First-principles data

- UCo2Ge2 (P4/mmm): DFT (PBEsol) spin polarisation near the Fermi level 8.15 %, shear modulus (Hill average) 49.26 GPa, Young's modulus (Hill average) 134.1 GPa, largest spin moment on one atom 1.501 μB, Poisson's ratio (Hill average) 0.361
- Al3Co3MoW (Pmm2): DFT (PBEsol) (remark: doubtful: it relaxed to a cell whose proportions differ from the given one's by over 8%) calculated band gap 0.0 eV
- LuPt2Al (Fm-3m): HSE06 hybrid DFT lowest optical phonon at the zone centre (negative if imaginary) 59.09 cm⁻¹
- Sn2ZrSe6 (P-3m1): SG4 (remark: doubtful: it includes the strain energy of another functional's geometry) formation energy -0.7 eV/atom
- Mo3NbSe7Te (P3m1): OFR2 calculated band gap 0.0 eV
- PdPtCoFe (Pmmm): DFT (PBEsol) lattice constant a 3.703 Å, lattice constant b 3.749 Å, lattice constant c 3.757 Å, density 13.26 g/cm³, mean distance to the nearest neighbour 2.635 Å
- RbGeCl3 (R-3): DFT-LDA (remark: doubtful: it includes the strain energy of another functional's geometry) formation energy -1.4 eV/atom
- C6Br6 (P21/c): rVV10 calculated smallest direct gap 2.145 eV